Calculated properties

Compound, Space group, Theory, Real part ε1 of the complex permittivity for 633 nm light, Imaginary part of the relative permittivity at 633 nm
InHf3N2, P63/mmc, r2SCAN, -2.9, 29
YRhCuSi2, I-4m2, r2SCAN, -4.5, 10
Ba4NiGa3, Pmm2, r2SCAN, 2.7, 15
YHf2NiCu2Al3, Amm2, r2SCAN, 0.71, 20
Ba2Au7As, P-4m2, r2SCAN, -3.1, 19
Zr5InSn3, P63/mcm, r2SCAN, 3.3, 20
HfTi2Bi, P4/mmm, r2SCAN, 7.9, 26
L12 Pt3Ga, Pm-3m, r2SCAN, 16, 46
Tm2Pd2In, P4/mbm, r2SCAN, -3.9, 13
Y3RhPt2InGe2, Amm2, r2SCAN, 6.8, 18
La2BC2, C2/m, r2SCAN, 2.8, 4.5
Y3Ni4Ga4, Immm, r2SCAN, -8.4, 14
UAsS, P4/nmm, r2SCAN, 0.08, 6.7
Y2MgRuC, P4/mmm, r2SCAN, 0.02, 21
Ta5GaSi2, I4/mcm, r2SCAN, 3.0, 21
Ti4C2BiSb, P-6m2, r2SCAN, -4.4, 19
Ca4In5Sn2, P2/m, r2SCAN, -11, 17
LaPd2SnBi, P4/nmm, r2SCAN, -0.66, 16
WNiP2, P63/mmc, r2SCAN, 11, 17
orthorhombic perovskite EuNbO3, -, r2SCAN, -1.8, 2.9
Co3MnN4, I-42m, r2SCAN, -2.1, 22
LaMgPtAu, R3m, r2SCAN, -4.0, 15
HfRu2Zn, P4/mmm, r2SCAN, 6.2, 12
ErAs, Fm-3m, r2SCAN, 8.2, 11
NdTe2Se, Cmcm, r2SCAN+rVV10, -3.7, 2.2
Ag5AuZn4, C2/m, r2SCAN, -20, 17
Zr6RhPt, I4/mmm, r2SCAN, -13, 26
Sr3Cu2Ge3, Cmcm, r2SCAN, 5.5, 14
Nb4CoGa, P4/mcc, r2SCAN, -0.77, 32
ScFeNiAl, F-43m, r2SCAN, -3.3, 15
Zr4SnC2S, P-6m2, r2SCAN, -0.92, 15
Pd3Tl2Se2, R-3m, r2SCAN, 1.8, 9.7